First-principles data

Q: What does PET-OMAD-S (machine-learned potential) give for Sr<sub>2</sub>SbTaO<sub>6</sub> (Fm-3m) (external pressure of 6 GPa)?
A: The volume is 14.1 Å³ per atom.